Computed values

Crystal  System  Theory  Remark  Result
bimolecular gas-phase exchange PtF6 + BH3 → PtHF5 + BH2F  -  r2SCAN-D4//ωB97X-D3(BJ)  not checked against measurements; a species has a lower, rearranged form; strong spin-orbit coupling is left out  molar reaction enthalpy ΔrH at T = 298 K -224.0 kJ/mol
gas-phase reaction Y(MeCp)3 + HF → Y(MeCp)2F + MeCpH  -  ωB97M-V//PBE0-D3(BJ)  not checked against measurements  ΔH(298 K) of reaction -45.1 kJ/mol; ΔGr at 298 K and 1 bar -65 kJ/mol; ΔGr at 500 K and 1 bar -78 kJ/mol; ΔGr at 700 K and 1 bar -91 kJ/mol
bimolecular gas-phase exchange HfF4 + AlH3 → HfHF3 + AlH2F  -  ωB97M-V//ωB97X-D3(BJ)  not checked against measurements  molar reaction enthalpy ΔrH at T = 298 K 24.3 kJ/mol; Gibbs free energy change for the reaction at 100 °C and 1 bar 15.2 kJ/mol; Gibbs free energy change for the reaction at 200 °C and 1 bar 12.8 kJ/mol; Gibbs free energy change for the reaction at 300 °C and 1 bar 10.5 kJ/mol; Gibbs free energy change for the reaction at 400 °C and 1 bar 8.1 kJ/mol
gas-phase abstraction Ir(MeCp)(chd) + Cl → Ir(cyclo[C(CH2)CHCHCHCH])(chd) + HCl  chd: 1,3-cyclohexadiene  ωB97M-V//ωB97X-D3(BJ)  this method missed its lab check on transition metals' reaction enthalpies  molar reaction enthalpy ΔrH at T = 298 K -42.0 kJ/mol; Gibbs free energy change for the reaction at 100 °C and 1 bar -50.6 kJ/mol; Gibbs free energy change for the reaction at 200 °C and 1 bar -53.2 kJ/mol; Gibbs free energy change for the reaction at 300 °C and 1 bar -55.8 kJ/mol; Gibbs free energy change for the reaction at 400 °C and 1 bar -58.4 kJ/mol
protolytic elimination of HCl from IrCl3 + HI to form IrCl2I in the gas phase  -  PW6B95-D3(BJ)//ωB97X-D3(BJ)  the same calculation in ωB97M-V missed its lab check on transition metals' reaction enthalpies; strong spin-orbit coupling is left out  molar reaction enthalpy ΔrH at T = 298 K -57.9 kJ/mol
gas-phase reaction SiH3(NsBu2) → SiH(NsBu2) + H2  -  ωB97M(2)//PBE0-D3(BJ)  -  ΔH(298 K) of reaction 145.6 kJ/mol
gas-phase reaction Rh(C5Me5)(CO)2 + NH3 → Rh(NH2)(CO)2 + C5Me5H  -  r2SCAN-D4//PBE0-D3(BJ)  not checked against measurements  ΔH(298 K) of reaction 179.0 kJ/mol
gas-phase reaction SeH2 → Se + H2  -  ωB97M-V//PBE0-D3(BJ)  not checked against measurements  ΔH(298 K) of reaction 203.0 kJ/mol; ΔGr at 298 K and 1 bar 177 kJ/mol; ΔGr at 500 K and 1 bar 158 kJ/mol; ΔGr at 700 K and 1 bar 139 kJ/mol